Computed values

Crystal; Case; Functional; Remark; Result
the reaction Ir(CH3NC(CH3)NCH2)(CO)2* → Ir(CO)2* + CH3NC(CH3)NCH2* on Ir(111); -; r2SCAN+rVV10//rev-vdW-DF2; this method puts whole depositions too far uphill; surface reaction energy ΔE, each adsorbate in its own cell -0.11 eV
non-crystalline Si3N4 with areal densities of 4.3 fluorine atoms/nm² and 4.3 NH groups/nm²; "etch step (*N)SiF3 + HF(g) + HF(g) → *NH + HF(g) + SiF4(g) (HF breaking the last Si-N back bond, with a second HF as the proton's relay; once the site has reacted with 2 HF), at the Si that starts bonded to F at 1.57, F at 1.57, F at 1.58 and N at 1.68 Å, whose 1.68 Å bond breaks, 1.16 nm² cell"; RPBE//r2SCAN+rVV10; "not checked against measurements; its edge-sharing tetrahedra may be unusually reactive; one patch of a glass that a learned potential made; one site of one small amorphous model; the reference surface relaxed to a lower form; the surface is metastable, as it has a lower form"; "reaction energy ΔEr (free reactants → free products) -0.75 eV; adsorbed product complex energy with respect to the isolated reactants -0.71 eV; combined desorption energy of the two volatile products -0.04 eV"